Formula; Symmetry; System; Method; Remark; Result; lab value
MgZnHfTiN4; P2/m; -; GGA-PBEsol; -; lowest optical phonon at the zone centre (negative if imaginary) -190.6 cm⁻¹; -
CuBiOTe; P4/nmm; uniaxial strain ∥ [100]: +1.5%, transverse dimensions constant; r²SCAN; -; "density of states within about 0.2 eV of the Fermi level 0.060 states/eV per atom; energy relative to the unstrained cell 1.873 meV/atom; uniaxial stress, positive in tension 1.944 GPa"; -
KCuCl2; I-42d; -; HSE; -; calculated band gap 3.05 eV; -
SrO2 (strontium peroxide); Cmcm; -; RPA@r²SCAN; doubtful: it includes the strain energy of another functional's geometry; formation energy -2.10 eV per atom; SrO2 (I4/mmm): formation enthalpy = -154 kcal/mol (298 K)